Computed values

* low-density non-crystalline InGaZnO4 (mass density 5.53 g/cm³), O atom (neighbours Zn at 1.87 Å (which has 4 O), In at 2.05 Å (4 O), In at 2.10 Å (3 O); 2.97 Å from the defect) at an O vacancy holding one H (charge 0; as H on metal; the missing O was bonded to 1 In, 1 Ga and 2 Zn; nearest metals Ga at 1.9 Å, Zn at 2.0 Å, In at 2.2 Å, Zn at 2.7 Å and Ga at 3.5 Å): LAK on r²SCAN geometries (remark: a learned potential made the glass; it may ionize in a larger cell; this form is never the stable one in HSE06) s-orbital spin population in the atom's PAW sphere 0.006 electrons, p-orbital spin population in the atom's PAW sphere 0.051 electrons